DFT (r2SCAN) gives Rh₈InSb₂ [Immm] an electronic density of states at the Fermi level N(EF) of 0.73 per eV per atom.

DFT (r2SCAN) predicts that LiSrPd [P4/nmm] has an electronic density of states at the Fermi level N(EF) of 0.39 per eV per atom.

DFT (r2SCAN) gives Rh₄AuIn₅ [P4/mmm] an electronic density of states at the Fermi level N(EF) of 0.34 per eV per atom.

DFT (r2SCAN) gives BaLaPt₂Zn₂ [P3̄m1] an electronic density of states at the Fermi level N(EF) of 0.72 per eV per atom.

DFT (r2SCAN) gives UNi₄In [F4̄3m] an electronic density of states at the Fermi level N(EF) of 0.96 per eV per atom.

DFT (r2SCAN) gives CrNi₂Pd [P4/mmm] an electronic density of states at the Fermi level N(EF) of 0.79 per eV per atom.

DFT (r2SCAN) gives LaCu [Cmcm] an electronic density of states at the Fermi level N(EF) of 0.75 per eV per atom.

DFT (r2SCAN) predicts that BaPd₂Zn₂ [I4/mmm] has an electronic density of states at the Fermi level N(EF) of 0.34 per eV per atom.

DFT (r2SCAN) predicts that ScRhIrIn [F4̄3m] has an electronic density of states at the Fermi level N(EF) of 0.21 per eV per atom.

DFT (r2SCAN) predicts that LaAs₂P₃ [P2₁/m] has an electronic density of states at the Fermi level N(EF) of 0.049 per eV per atom.

DFT (r2SCAN) gives YMgSi₃ [Cmcm] an electronic density of states at the Fermi level N(EF) of 0.41 per eV per atom.

DFT (r2SCAN) gives CaPd₃Au [Imma] an electronic density of states at the Fermi level N(EF) of 0.44 per eV per atom.

DFT (r2SCAN) predicts that TaNb₂Mo₅ [I4/mmm] has an electronic density of states at the Fermi level N(EF) of 0.52 per eV per atom.

DFT (r2SCAN) predicts that Y3Pt7Cu2 [R-3m] has an electronic density of states at the Fermi level N(EF) of 0.61 per eV per atom.

DFT (r2SCAN) gives Mn₃SiN [Cmcm] an electronic density of states at the Fermi level N(EF) of 0.47 per eV per atom.

DFT (r2SCAN) gives Ba₄O₃F [Pm3̄m] an electronic density of states at the Fermi level N(EF) of 0.24 per eV per atom.

DFT (r2SCAN) predicts that Yb4Ni13C4 [Cmmm] has an electronic density of states at the Fermi level N(EF) of 1.24 per eV per atom.

r²SCAN+U predicts that Li₄Cu₃AcF₁₂ [Im3̄] has an electronic density of states at the Fermi level N(EF) of 0.76 per eV per atom.

DFT (r2SCAN) gives Ca₆As₂ON [P4/mmm] an electronic density of states at the Fermi level N(EF) of 0.27 per eV per atom.

DFT (r2SCAN) predicts that Ta₂Rh₉Zn [P4/mmm] has an electronic density of states at the Fermi level N(EF) of 0.68 per eV per atom.

DFT (r2SCAN) gives Mg₂WPt₉ [P4/mmm] an electronic density of states at the Fermi level N(EF) of 0.60 per eV per atom.

DFT (r2SCAN) gives CeAg₂Ge₂ [I4/mmm] an electronic density of states at the Fermi level N(EF) of 0.28 per eV per atom.

DFT (r2SCAN) predicts that MnAl₂ [Cmcm] has an electronic density of states at the Fermi level N(EF) of 0.36 per eV per atom.

DFT (r2SCAN) predicts that Sr₂NiGe₃ [Pmm2] has an electronic density of states at the Fermi level N(EF) of 0.39 per eV per atom.

DFT (r2SCAN) gives IrPdIn₂ [Fm3̄m] an electronic density of states at the Fermi level N(EF) of 0.47 per eV per atom.

DFT (r2SCAN) predicts that Sr₂Pd₃ [Cmce] has an electronic density of states at the Fermi level N(EF) of 0.22 per eV per atom.

DFT (r2SCAN) gives Ta₄ZnGeC₂ [P6̄m2] an electronic density of states at the Fermi level N(EF) of 0.40 per eV per atom.

DFT (r2SCAN) predicts that V₆WAl [Amm2] has an electronic density of states at the Fermi level N(EF) of 1.21 per eV per atom.

DFT (r2SCAN) predicts that Mg₂RhIr₂Zn₅ [P4/mbm] has an electronic density of states at the Fermi level N(EF) of 0.34 per eV per atom.

DFT (r2SCAN) predicts that Ce₇Ni₃ [P6₃mc] has an electronic density of states at the Fermi level N(EF) of 1.92 per eV per atom.

DFT (r2SCAN) predicts that La₅InGa₄ [P4/mmm] has an electronic density of states at the Fermi level N(EF) of 0.46 per eV per atom.

DFT (r2SCAN) predicts that YSc₄S₅ [Immm] has an electronic density of states at the Fermi level N(EF) of 0.51 per eV per atom.